DFT results

With r2SCAN+U, we obtain for KCu4(PO4)3 (P-1, No. 2) a calculated electronic band gap of 2.10 eV.

Calculations on the V-Rh-Sn compound VRhSn (F-43m, No. 216) with DFT-r2SCAN yield a splitting of the top two valence bands of 0.00 eV.

With DFT-r2SCAN, we obtain for the Ca-Pd-Pt compound Ca2Pd3Pt (R-3m, No. 166) an Im ε_inter at ħω = 3 eV of 10 and an Im ε_inter at ħω = 5 eV of 4.6.

With r2SCAN+rVV10, we obtain for Sb2Te3 (Fdd2, No. 43) a N(E_F) of 0.040 per eV per atom.

With DFT-r2SCAN, we obtain for the Zr-Zn compound Zr3Zn4 (I4/mmm, No. 139) a hyperbolic window width of 0.00 eV and an average imaginary part of the interband relative permittivity (800–2500 nm) of 42.

Calculations on the silver telluride Ag3Te2 (P4mm, No. 99) with r2SCAN+rVV10 yield an Im ε_inter at ħω = 0.5 eV of 41, an Im ε_inter at ħω = 0.75 eV of 9.0, an Im ε_inter at ħω = 1 eV of 6.3, an Im ε_inter at ħω = 1.25 eV of 7.5, an Im ε_inter at ħω = 1.5 eV of 7.3 and an Im ε_inter at ħω = 2 eV of 3.5.

With r2SCAN+rVV10, we obtain for C16H12BrNO3 (P-1, No. 2) a splitting of the top two valence bands of 0.36 eV.

Calculations on YPdPtZn (R3m) with DFT-r2SCAN yield a shortest Pt–Zn bond length of 2.59 Å, a shortest Pd–Zn bond length of 2.63 Å and a shortest Y–Pd bond length of 2.90 Å.

With GW (G0W0 from r2SCAN), we obtain for MgAs2O6 (P-31m, No. 162) a calculated E_g^dir of 6.34 eV, a VBM quasiparticle weight Z of 0.79, a quasiparticle weight at the conduction band minimum of 0.84, a bandgap calculated with spin–orbit coupling (SOC) of 6.21 eV and a calculated lowest direct energy gap with spin–orbit effects of 6.34 eV.

With DFT-r2SCAN, we obtain for YCoGe (P4/nmm) an elastic modulus c11 of 179 GPa, an elastic modulus c12 of 26.1 GPa, an elastic modulus c13 of 60.4 GPa, an elastic modulus c33 of 153 GPa, an elastic modulus c44 of 48.3 GPa and an elastic modulus c66 of 71.7 GPa.

With DFT-r2SCAN, we obtain for the rubidium palladium neptunium sulfide RbPdNp2S4 (Cmcm, No. 63) an average QTAIM atomic volume of Rb of 25.8 Å^3, an average QTAIM atomic volume of Pd of 19.6 Å^3, an average QTAIM atomic volume of Np of 20.6 Å^3 and an average QTAIM atomic volume of S of 27.7 Å^3.

With DFT-r2SCAN, we obtain for the bismuth molybdenum oxide Bi2MoO6 (Cmce, No. 64) a splitting of the top two valence bands of 0.00 eV.